First-principles data

Calculations on trigonal Al2SmC2 (#164) with r2SCAN yield a formation energy of -0.40 eV per atom.